Computed values

## RuNa3H7 (Imm2)
r2SCAN results
Bader charge on H: -0.42 e

## Cu2RuH6 (Fm-3m)
r2SCAN results
Bader charge on H: -0.21 e

## AgTcKH9 (P-6m2)
r2SCAN results
Bader charge on H: -0.25 e

## RuBa2H6 (Fm-3m)
r2SCAN results
Bader charge on H: -0.51 e